Calculated properties

Crystal	Symmetry	Functional	Calculated Eg^dir − Eg (DD-RSH-CAM) [eV]
AgAlTeSe	I212121	DD-RSH-CAM with spin-orbit coupling	0.00
K₂NaAlAs₂	Ibam	DD-RSH-CAM with spin-orbit coupling	0.16